Simulation summary

r2SCAN gives the (021) surface of Rb2ZrTe3 (P21/c) a surface energy σ of 0.3 J m⁻².

r2SCAN predicts that Ba₃Ag₄Ga₄ (Immm) has a formation energy from the elements of -0.3 eV atom⁻¹.

Boltzmann equation in PET-MAD, on a structure that the potential relaxed and DFT didn't gives ZrSnO4 (I-4m2) (temperature: 300) a mean phonon thermal conductivity κ_ph at 300 K from the Peierls-Boltzmann equation with a learned interatomic potential of 19.19 W/(m·K), a largest eigenvalue of the κ_l tensor at 300 K (MLIP + BTE) of 23.11 W/(m·K), a min. principal κ_L (300 K, BTE, MLIP) of 11.35 W/(m·K), a κ_L anisotropy (max/min) at 300 K from the phonon BTE with an ML potential of 2.03, an average isotopically pure lattice thermal conductivity at 300 K (BTE, machine-learning potential) of 19.50 W/(m·K) and a mean frequency-normalised phonon linewidth at 300 K from MLIP-based Boltzmann transport of 1.24 %.

HSE06 predicts that Ba₂MgB₃C₃O₉N₃ (R3) has an average volume per atom of 12 Å³ per atom.

r2SCAN gives a (110)-oriented surface of Co₃PtBe₄ (P4/mmm) a surface energy σ of 2.6 J m⁻².

r2SCAN gives AgInP₄S₆ (P3) a magnetic moment of 0.0 μ_B/atom.

r2SCAN gives a (001)-oriented surface of Ta₂NbRe₂ (I4/mmm) a work function φ of 4.2 eV.

HSE06 gives Mg3TeO6 (Ia-3) a calculated electronic band gap of 4.1 eV.

r2SCAN gives the (10-11) surface of Zr3B2N2 (P-6m2) a surface energy σ of 2.5 J m⁻².

r2SCAN gives Al₄As₂S₃ (C2) a shear modulus of 32 GPa and a Young's modulus E of 79 GPa.

r2SCAN gives ScNiH₆ (R-3m) a ρ of 3.47 g/cm³, a decomposition energy (negative if stable) of 161 meV atom⁻¹, a cohesive energy per atom of 3.02 eV atom⁻¹ and a total DOS at the Fermi energy of 0.20 per eV per atom.

HSE06 predicts that Ca₄MgS₅ (Immm) has a calculated electronic band gap of 3.5 eV.